crystal	symmetry	system	lab value	functional	remark	bulk modulus [GPa]
CuPt4Cr3	#123	-	-	SevenNet-l3i5 (machine-learned potential)	not the ground state	161
monoclinic NaHO	#11	-	-	hybrid DFT (HSE06)	-	20
Mo5Ta3	#44	-	-	PET-OMAD-S (machine-learned potential)	-	230
NiZrSi3	#65	-	-	hybrid DFT (HSE06)	-	162
TaK2Br6	#225	-	-	WC	-	17
Fe3MnS4	#111	-	-	SevenNet-0 (machine-learned potential)	-	42
Ta2Mg2O7	#227	-	-	DFT (r2SCAN)	-	153
Co5Cu	P-6m2	-	-	EAM (force field)	-	172
TiCuAl2	P4/mmm	on the lattice of TiPtAl2	-	MACE-MPA-0 (machine-learned potential)	-	94
Li4Y3Ge4	#71	with the lattice vectors of Y3Cu4Ge4	-	MACE-MPA-0 (machine-learned potential)	-	83
W2RuCo2Si4	P3m1	-	-	DFT (r2SCAN)	-	216
YSc2Ge4	Immm	on the lattice of YSc2Si4	-	PET-OMat-S (machine-learned potential)	-	117
GaMoHf4	#124	-	-	DFT (PBEsol)	-	132
GaHg2AuTe4	#82	-	-	DFT (PBEsol)	-	48
Hf3PAs	#63	-	-	DFT (PBEsol)	-	142
Pt3LaGe	#99	-	-	PET-OMat-S (machine-learned potential)	-	129
Al5Cu3NiCo	#99	-	-	MACE-MPA-0 (machine-learned potential)	-	146
Pt3Rh2	#166	-	-	PET-OMat-S (machine-learned potential)	-	239
ZnLi3Rh8Ge4	#139	-	-	DFT (r2SCAN)	-	157
MoHgO4	#88	-	-	rVV10	-	93
ZnTe	#181	-	ZnTe (cubic ZnS type, F-43m): bulk modulus 51 GPa (mean cation polyhedral modulus, equals crystal's by symmetry)	DFT (PBEsol)	-	56
ZnCdMgS3	#186	-	-	MACE-MPA-0 (machine-learned potential)	-	56
Be2Si2P3Bi	#5	-	-	DFT (r2SCAN)	-	84
Sc3Zn4Si2	P-62m	-	-	hybrid DFT (HSE06)	-	98